First-principles data

diffusion Monte Carlo on cohesion (with LDA's fixed nodes) predicts that CaBeSi2As4 (I-4, no. 82) has an E_coh (DMC) of 3.49 eV/atom.
DFT-HSE06 predicts that BiInO2 (P6_3/mmc, no. 194) has a calculated energy gap of 0.00 eV.
DFT-r2SCAN gives Mg2B2O5 (P-1, no. 2) a shear modulus of elasticity of 66 GPa and a modulus of elasticity of 170 GPa. In experiments on Mg2B2O5 (phase not stated), the Young's modulus is 264.6 GPa (single crystal, whisker, along its axis).
DFT-r2SCAN gives Ti2AlSi3 (Amm2) a shear modulus of elasticity of 108 GPa and a modulus of elasticity of 256 GPa.
DFT-r2SCAN predicts that Cs2TiS3 (Cmcm) has a shear modulus of elasticity of 13 GPa and a modulus of elasticity of 33 GPa.
DFT-r2SCAN gives Hf3NiP2 (Pnma, no. 62) a calculated density of 11.24 g cm⁻³, an energy relative to competing phases of 43 meV atom⁻¹, an atomization energy per atom of 6.21 eV/atom and a total DOS at the Fermi energy of 0.44 per eV per atom.
diffusion Monte Carlo on cohesion (with LDA's fixed nodes) gives BeAl2SiN4 (Pc) an E_coh (DMC) of 5.80 eV/atom.
DFT-HSE06 predicts that GaV3O9 (C2/c, no. 15) has a calculated energy gap of 3.95 eV.
DFT-HSE06 predicts that (BrOF2)(AsF6) (Pna2_1, no. 33) has a calculated energy gap of 5.89 eV.
DFT-r2SCAN predicts that La3Mn2S6Cl (P2_1, no. 4) has a calculated density of 4.35 g cm⁻³, an energy relative to competing phases of 77 meV atom⁻¹ and an atomization energy per atom of 5.11 eV/atom.
r²SCAN+rVV10 predicts that RbH3P2O6 (P-1, no. 2) has a calculated energy gap of 6.43 eV.
DFT-r2SCAN predicts that Rh4InAs3 (Imm2, no. 44) has a total magnetic moment per atom of 0.00 Bohr magnetons per atom.